Calculated properties

[RPBE ΔSCF on r²SCAN+rVV10 geometries] Mo(110) slab with a p(2×1) array of O adatoms in threefold-coordinated hollows (½ monolayer), surface Mo atom (bonded to 2 O and 10 Mo, and to O of the adsorbate; 1.1 Å below the adsorbate-free surface's top heavy atom) beside intact adsorbed tBuCOOH, surface coverage 0.89 nm⁻² (remark: its lab check passed, but had no case like this): binding energy Eb of the molybdenum 3d5/2 level with respect to the Fermi energy after calibration to one experimental line = 228.34 eV, EB(Mo 3d5/2) − EB(substrate Mo 3d5/2) = 0.44 eV